Simulation summary

[DFT-r2SCAN] ordered HgSe₀.₅Te₀.₅ [P3m1, No. 156], [1-100] axis strained uniaxially by +1.5%: energy relative to the unstrained cell = 0.704 meV/atom, uniaxial stress, positive in tension = 0.511 GPa
[DFT-r2SCAN] ordered BeSnP₁.₅As₀.₅ [C2, No. 5], (001) biaxial strain, ε∥ = +2.4%, ε⊥ = 0: energy relative to the unstrained cell = 13.04 meV/atom, mean in-plane stress, positive in tension = 4.040 GPa
[DFT-PBEsol] NaIn₂I₃ [Immm, No. 71], -4.5% biaxial strain parallel to (010): energy relative to the unstrained cell = 27.96 meV/atom, mean in-plane stress, positive in tension = -2.998 GPa
[DFT-PBEsol] Ba₃As₂P₄N₈O₆ [P-1, No. 2], [001] axis strained uniaxially by -2.4%: energy relative to the unstrained cell = 3.678 meV/atom, uniaxial stress, positive in tension = -3.608 GPa
[PET-OMAD-S (machine-learned potential)] pyroxene-type BiGaO₃, [001] axis strained uniaxially by -1.2%: energy relative to the unstrained cell = 0.371 meV/atom, uniaxial stress, positive in tension = -0.713 GPa
[r2SCAN+SOC] ordered Si₀.₄₃₇₅Ge₀.₅₆₂₅ [P3m1, No. 156], [0001] axis strained uniaxially by +0.8%: energy relative to the unstrained cell = 0.827 meV/atom, uniaxial stress, positive in tension = 1.533 GPa
[PET-OMAD-S+D3(BJ) (machine-learned potential)] tetragonal scheelite bismuth vanadate, +1.5% biaxial strain parallel to (110): energy relative to the unstrained cell = 3.619 meV/atom, mean in-plane stress, positive in tension = 3.091 GPa
[DFT-r2SCAN] K₂CuIrH₆ [P-3m1, No. 164], +1% biaxial strain parallel to (0001): energy relative to the unstrained cell = 0.481 meV/atom, mean in-plane stress, positive in tension = 0.543 GPa
[DFT (LDA)] wurtzite gallium phosphide, +1.2% biaxial strain parallel to (10-10): energy relative to the unstrained cell = 3.410 meV/atom, mean in-plane stress, positive in tension = 2.242 GPa
[DFT-PBEsol] K₂SrSnS₄ [I-42m, No. 121], -1.5% biaxial strain parallel to (001): energy relative to the unstrained cell = 1.951 meV/atom, mean in-plane stress, positive in tension = -0.829 GPa
[Stillinger-Weber (force field)] ordered Cd₀.₅Zn₀.₅Se₀.₅Te₀.₅ [R3m, No. 160], +1.6% biaxial strain parallel to (10-10): energy relative to the unstrained cell = 4.373 meV/atom, mean in-plane stress, positive in tension = 1.555 GPa
[CHGNet 0.3.0+D3(BJ) (machine-learned potential)] HfZr4S3Se7 [P3m1], +3% uniaxial strain along [11-20]: energy relative to the unstrained cell = 2.466 meV/atom, uniaxial stress, positive in tension = 1.078 GPa
[DFT-PBEsol] rhombohedral perovskite lanthanum gallate, +3.6% biaxial strain parallel to (0001): energy relative to the unstrained cell = 33.06 meV/atom, mean in-plane stress, positive in tension = 12.05 GPa
[r2SCAN+D3(BJ)-ATM] Sc₆CuAuIn₄ [I4/mmm, No. 139], -3% biaxial strain parallel to (001) (remark: doubtful): energy relative to the unstrained cell = 8.444 meV/atom
[PET-OMat-S (machine-learned potential)] chalcostibite copper antimony disulfide [Pnma, No. 62], +1% strain along the [001] axis, no transverse cell relaxation: energy relative to the unstrained cell = 0.441 meV/atom, uniaxial stress, positive in tension = 0.652 GPa
[DFT-r2SCAN] CsRbAgSb [Ama2, No. 40], +1.5% biaxial strain parallel to (001): energy relative to the unstrained cell = 1.994 meV/atom, mean in-plane stress, positive in tension = 0.515 GPa